{"formula": "pristine W(110)", "case": "tetrakis(tert-butoxo)hafnium adsorbed on a full inhibitor layer of pyridine (bound by pyridine → C5H4N* + ½ H2; 4.7 per nm²), less one molecule per cell,, surface cell area 1.48 nm²", "xc": "r2SCAN+rVV10", "shortest distance from the molecule's Hf to an inhibitor's H [Å]": 3.33, "height of the precursor's Hf above the undisturbed layer's top heavy atom [Å]": 3.6, "net Bader charge of the adsorbed molecule [e]": -0.01}